* Mn2FeAl [P4/mmm]: HSE06 average DOS within approximately ±0.4 eV of the Fermi level 0.386 states/eV per atom, spin polarization P close to the Fermi level -32.72 %, maximum atom-resolved spin moment 3.395 μ_B
* PbSnIn4Zn2Sr2 [P4mm], m/n superlattice, m = 1, n = 1: HSE06 (remark: doubtful: the k-mesh, or the interpolation on it, may be too coarse) average DOS within approximately ±0.4 eV of the Fermi level 0.249 states/eV per atom
* MgCoPtIn [P4/mmm], 2 + 2 superlattice: r²SCAN average DOS within approximately ±0.4 eV of the Fermi level 0.568 states/eV per atom
* CoCrTi2 [P4/mmm]: GGA-PBEsol average DOS within approximately ±0.4 eV of the Fermi level 0.970 states/eV per atom
* BiTaTi [P4/nmm]: rSCAN (remark: doubtful: the average over energy may be far from the value at the Fermi level itself, and can even change the other way) average DOS within approximately ±0.4 eV of the Fermi level 0.637 states/eV per atom
* V2TaZrGeSi [P4mm], m/n superlattice, m = 1, n = 1: LDA average DOS within approximately ±0.4 eV of the Fermi level 0.509 states/eV per atom
* monoclinic cobalt monogermanide [C2/m]: GGA-PBEsol average DOS within approximately ±0.4 eV of the Fermi level 0.681 states/eV per atom
* NiZr [P21/m]: GGA-PBEsol average DOS within approximately ±0.4 eV of the Fermi level 0.821 states/eV per atom